Computed values

r²SCAN gives Sc₂BO in Cmcm a volume of 12.1 Å³ per atom. r2SCAN+rVV10 predicts that MnBi₇GdGe₇Te₂₀ in Cm has a volume of 31.2 Å³ per atom. HSE predicts that SnGe₃Se₄ in Pm has a calculated least direct gap of 1.41 eV and a calculated band gap with spin-orbit coupling of 1.14 eV. r2SCAN for the defects, against the other code's G0W0 band edges gives B-Nb2O5 in C2/c a p-type doping limit above G0W0's valence-band top of 1.94 eV and a n-type doping limit below G0W0's conduction-band bottom of -0.37 eV. r2SCAN+rVV10 gives Bi₁₂Ir₄Li in Im3̄ a net moment of 0.00 μB per atom. r²SCAN predicts that BaVO₆As in P2₁/c has a static permittivity of 13.0. r²SCAN gives the CrB-type WB(111) surface a work function of 4.78 eV. r²SCAN predicts that Rh₃NiO₈ in Pmmm has a density of 6.83 g/cm³, a cohesive energy of 4.54 eV/atom and a states at Fermi level of 0.339 per eV per atom. GGA-PBEsol predicts that GaTcGe in Cmcm has a bulk modulus of 187 GPa. r2SCAN, against HSE06's band edges predicts that interstitial H in In₂Si₂O₇ in Fd3̄m has a formation energy of interstitial H⁺ at the valence-band top, from H2 gas of -1.15 eV. r²SCAN gives MgYLaTeSe₃ in Pnma a bulk modulus of 47 GPa. the study of doping limits (r2SCAN, against HSE06's band edges) predicts that Mg₃Si₂Te₆ in P3̄1c has a p-type doping limit above the valence-band top of 0.45 eV, a n-type doping limit below the conduction-band bottom of 0.78 eV and a lower doping limit of 0.45 eV. r2SCAN+D4 predicts that AuBi₂Te₅ in R3̄m has a net moment of 0.00 μB per atom. r2SCAN+rVV10, against HSE06's band edges predicts that interstitial H in Sc₂ZnSe₄ in Fd3̄m has a defect's donor level, below the conduction-band bottom of 0.03 eV, a defect's acceptor level, above the valence-band top of 0.95 eV, a defect's deepest level, from the nearer band edge of 0.03 eV and a formation energy of interstitial H⁺ at the valence-band top of 0.86 eV. r²SCAN predicts that HgBa₂Se₂ in Cmcm has a net moment of 0.00 μB per atom. r2SCAN+D4 gives the La₄SeSI₄(0001) surface in R3̄m a surface energy of 0.08 J/m².